ZnAlSbTe in R3m, no. 160
functional: r2SCAN+rVV10 and r2SCAN
elastic stiffness constant C11: 97.4 GPa
elastic stiffness constant C12: 35.0 GPa
elastic stiffness constant C13: 29.1 GPa
elastic stiffness constant C33: 105 GPa
elastic stiffness constant C44: 25.2 GPa
elastic stiffness constant C14: -8.6 GPa

C2AS in P2_1, no. 4
functional: r2SCAN
elastic stiffness constant C11: 175 GPa
elastic stiffness constant C12: 57.5 GPa
elastic stiffness constant C13: 57.1 GPa
elastic stiffness constant C22: 208 GPa
elastic stiffness constant C23: 85.0 GPa
elastic stiffness constant C33: 205 GPa

Ca2MgP2 in Cmc21
functional: r2SCAN
elastic stiffness constant C11: 123 GPa
elastic stiffness constant C12: 32.9 GPa
elastic stiffness constant C13: 31.4 GPa
elastic stiffness constant C22: 95.0 GPa
elastic stiffness constant C23: 35.2 GPa
elastic stiffness constant C33: 70.3 GPa

silicon monotelluride in C2, no. 5
functional: r2SCAN+rVV10 and r2SCAN
elastic stiffness constant C44: 2.8 GPa
elastic stiffness constant C55: 14.1 GPa
elastic stiffness constant C66: 4.3 GPa
elastic stiffness constant C15: -3.2 GPa
elastic stiffness constant C25: 1.1 GPa
elastic stiffness constant C35: 1.0 GPa